First-principles data

| Compound | Symmetry | Functional | Remark | Result |
|---|---|---|---|---|
| Sr5(AsO4)3Cl | P63/m | r²SCAN | - | hole mass (in the ab plane) 6.2 m_e; hole mass (along c) 6.8 m_e |
| GaVS2 | P-6m2 | r²SCAN | - | unscreened plasma energy of free electrons 2.81 eV; least unscreened plasma energy over polarisations 2.40 eV; lowest plasmon 3.10 eV; width of clear window above plasmon 0.00 eV; sunlight absorbed by an opaque piece 48 %; daylight through a 10 nm film 26 % |
| Tl3SeI | P63/mmc | r2SCAN+rVV10 | - | hole mass (in the ab plane) 0.50 m_e; hole mass (along c) 0.66 m_e |
| Mg5Te4S | P3m1 | r2SCAN+rVV10 | - | electrons per atom (filled shells, Te 5s) 1.9; band centre from the valence band top (filled shells, Te 5s) -10.23 eV; electrons per atom (filled shells, Te 5p) 5.4; band centre from the valence band top (filled shells, Te 5p) -1.72 eV; electrons per atom (filled shells, S 3p) 5.4; band centre from the valence band top (filled shells, S 3p) -2.55 eV |
| RuIr8 | I4/mmm | r²SCAN | - | elastic constant (C11) 724 GPa; elastic constant (C12) 157 GPa; elastic constant (C13) 246 GPa; elastic constant (C33) 636 GPa; elastic constant (C44) 285 GPa; elastic constant (C66) 194 GPa |
| ScRh6Sn4 | P-6m2 | r²SCAN | - | permittivity at 633 nm (ε1) -1.8; permittivity at 633 nm (ε2) 20 |
| Sr3Pd2Sn4 | C2/m | r²SCAN | - | volume 27.1 Å³ per atom |
| BaSr2Zn2 | C2/c | r²SCAN | - | shear modulus 6.5 GPa; Young's modulus 17.1 GPa; Poisson ratio 0.31; density 3.76 g/cm³; hydrostatic bulk modulus 14.1 GPa; universal anisotropy index 1.9 |
| CaYPuO6 | P-31c | r2SCAN shifted to the HSE06 gap | - | refractive index at long wavelengths 2.12; electronic permittivity 4.49; refractive index at 589 nm 2.22; birefringence at long wavelengths 0.177; birefringence at 589 nm 0.199; Abbe number 13 |
| Pd8SnSb2 | C2/m | r²SCAN | - | field gradient Vzz (Sn) -9.55 ×10²¹ V/m²; field gradient's asymmetry (Sn) 0.34; field gradient Vzz (Sb) -7.34 ×10²¹ V/m²; field gradient's asymmetry (Sb) 0.73; quadrupole coupling size (Sb) 96.3 MHz; highest NQR line (Sb) 26.7 MHz |
| Li3InAs2 | Ibam | r2SCAN shifted to the HSE06 gap | - | refractive index at long wavelengths 3.07; electronic permittivity 9.42; refractive index at 589 nm 3.94; birefringence at long wavelengths 0.291; birefringence at 589 nm 0.776; onset of direct absorption at 1 per μm 1.75 eV |
| Zn8GaAl6 | P-3 | r²SCAN | - | formation energy 0.12 eV per atom |
| Ac2RuO6H | P21/c | r²SCAN | - | computed band gap 1.33 eV |
| BaHf3N4 | P63/mmc | r²SCAN | - | volume 13.4 Å³ per atom |
| KNa2CrO4 | I222 | HSE06 | - | sizes of the largest moments within atomic spheres (Cr) 0.79 μB |
| YCuPO | P4/nmm | r²SCAN | - | electrons per atom (filled shells, Y 4d) 1.4; band centre from the Fermi level (filled shells, Y 4d) -4.23 eV; electrons per atom (filled shells, Cu 3d) 9.6; band centre from the Fermi level (filled shells, Cu 3d) -3.48 eV; electrons per atom (filled shells, P 3p) 4.1; band centre from the Fermi level (filled shells, P 3p) -3.21 eV |
| C18H28Cl2F10P2Pd | P-1 | r2SCAN+rVV10 shifted to the HSE06 gap | - | refractive index at long wavelengths 1.65; electronic permittivity 2.74; refractive index at 589 nm 1.68; birefringence at long wavelengths 0.079; birefringence at 589 nm 0.091; Abbe number 31 |
| Y3Ni | Pnma | r²SCAN | - | site moments (Ni) 0.08 μB |
| V3Cr3Mn2 | Pmmm | r²SCAN | - | volume 13.0 Å³ per atom |
| Ti4Au2Zn5 | P2/m | r²SCAN | - | electrons per atom (filled shells, Ti 3d) 3.1; band centre from the Fermi level (filled shells, Ti 3d) -1.52 eV; electrons per atom (filled shells, Au 5d) 9.6; band centre from the Fermi level (filled shells, Au 5d) -5.46 eV; electrons per atom (filled shells, Zn 3d) 10; band centre from the Fermi level (filled shells, Zn 3d) -7.37 eV |
| PaS2Br2 | C2/m | r2SCAN+rVV10 shifted to the HSE06 gap | - | computed onset above band gap 0.03 eV; onset of direct absorption at 10 per μm 2.14 eV; efficiency of an ideal solar cell 0.5 μm thick by direct absorption 24.4 % |
| ThPt3Si | I4mm | r²SCAN | - | mean Bader charge (Th) 2.06 e; mean Bader charge (Pt) -1.17 e; mean Bader charge (Si) 1.46 e |
| Ti4Cr2C3As3 | C2/c | r²SCAN | - | mean Bader charge (Ti) 1.61 e; mean Bader charge (Cr) 1.14 e; mean Bader charge (C) -1.85 e; mean Bader charge (As) -1.05 e |
| B8O | C2/m | r²SCAN | - | electron mass (along b) 0.42 m_e; electron mass (at 6° from a) 0.70 m_e; electron mass (at 6° from the normal to the ab plane) 1.1 m_e |
| Ca2InSn | P21/m | r²SCAN | metallic, and in good metals electrons carry most of the heat | bulk over shear modulus 1.50; longitudinal sound speed 4.16 km/s; transverse sound speed 2.47 km/s; mean sound speed 2.73 km/s; Debye temperature 260 K; minimum lattice thermal conductivity 0.51 W/(m K) |
| RhPSe | P213 | r²SCAN | - | bulk over shear modulus 1.52; longitudinal sound speed 6.46 km/s; transverse sound speed 3.82 km/s; mean sound speed 4.23 km/s; Debye temperature 495 K; minimum lattice thermal conductivity 1.2 W/(m K) |
| Ca2AgAu4Sn3 | P-4m2 | r²SCAN | - | electrons per atom (filled shells, Ag 4d) 9.9; band centre from the Fermi level (filled shells, Ag 4d) -4.67 eV; electrons per atom (filled shells, Au 5d) 9.7; band centre from the Fermi level (filled shells, Au 5d) -4.99 eV; electrons per atom (filled shells, Sn 5s) 1.6; band centre from the Fermi level (filled shells, Sn 5s) -7.63 eV |
| MgSc5S6 | C2/m | r²SCAN | - | states at the Fermi level per eV per atom of its element (Sc 3d) 0.77; states at the Fermi level per eV per atom of its element (S 3p) 0.048 |
| C6H16N6O6 | P21/c | r2SCAN+rVV10 | - | electron effective mass 6.50 electron masses |
| TiAl28 | I-43m | r²SCAN | - | colour CIELAB (L*) 95; colour CIELAB (a*) 0.00; colour CIELAB (b*) -1; colour CIELAB (C*) 1 |
| Sr2ZnRhO6 | I4/m | r²SCAN | - | distance to the next valence band of its spin 0.16 eV |
| AgZn2PuO6 | P1 | r2SCAN+U | - | volume 13.2 Å³ per atom |